Computed values

Formula & Symmetry & Case & Method & Remark & Result \\
\hline
SnO2 & - & (001)-cut slab, ca. 8 Å thick & PBE0@PBE & - & calculated Eg (direct) 2.884 eV \\
RhNiAl2 & P4/mmm & - & r²SCAN & - & unit cell dimension a 2.934 Å; unit cell dimension c 5.812 Å; mass per unit volume 7.155 g/cm³; mean nearest-neighbour distance 2.515 Å; min. internuclear distance 2.497 Å \\
PdSeS & Pca21 & neutral Pd interstitial, 24-atom cell, from the pure elements & GGA-PBE & doubtful: it relaxed to a cell whose proportions differ from the given one's by over 8% & defect formation energy 0.7 eV \\
(010) TiPtSi2 surface & Pmc21 & 4.7 Å thick film & LDA & - & WF 5.0 eV \\